DFT results

Q: What does HSE give for intermetallic Nb5Au (P4/mmm)?
A: The mean atomic volume is 17.8 Å³ per atom.

Task: estimate the r²SCAN result for ordered Mg0.4Cd0.6Se0.2Te0.8 (R3m) ((10-10) biaxial strain, ε = +2.4%).
Answer: energy relative to the unstrained structure 7.221 meV/atom and half-trace of the in-plane stress tensor (compression negative) 1.439 GPa

Task: estimate the vdW-DF-cx result for CuAgHgSiTe4 (I-4).
Answer: enthalpy of formation 0.02 eV per atom

Task: estimate the HSE result for Sn2Ge3SiN8 (R3m) (-0.75% uniaxial strain along [0001]).
Answer: calculated electronic band gap 2.90 eV